Relaxed structures from a DFT study of the gas-phase oxidative addition Ir(MeCp) + Cl2 → Ir(MeCp)Cl2

They can include metastable forms and fragments. Learned potentials proposed many of the starting structures.

A free molecule (6 C, 2 Cl, 7 H and 1 Ir atoms, singlet), relaxed in ωB97X-D3(BJ):
16
pbc="F F F"
Ir -1.312 -0.043 -0.226
C 1.385 -1.583 0.494
H 1.255 -2.291 -0.336
H 2.464 -1.434 0.662
H 0.946 -2.019 1.402
C 0.74 -0.271 0.174
C 0.189 0.662 1.133
H 0.132 0.505 2.209
C -0.375 1.747 0.407
H -0.926 2.586 0.831
C -0.123 1.525 -1.009
H -0.452 2.172 -1.822
C 0.593 0.304 -1.146
H 0.896 -0.166 -2.081
Cl -2.98 -0.605 1.222
Cl -2.432 -1.088 -1.914

The reactants' complex (6 C, 2 Cl, 7 H and 1 Ir atoms, triplet), relaxed in ωB97X-D3(BJ):
16
pbc="F F F"
Ir 1.332 -0.496 -1.86
C -1.196 1.337 -1.031
H -1.88 0.891 -1.767
H -1.787 1.64 -0.15
H -0.751 2.239 -1.475
C -0.133 0.36 -0.626
C -0.303 -1.07 -0.455
H -1.194 -1.638 -0.72
C 0.885 -1.589 0.146
H 1.075 -2.64 0.367
C 1.791 -0.515 0.384
H 2.776 -0.6 0.841
C 1.184 0.694 -0.092
H 1.583 1.702 0.017
Cl -2.101 0.134 4.069
Cl -1.283 -0.451 2.351
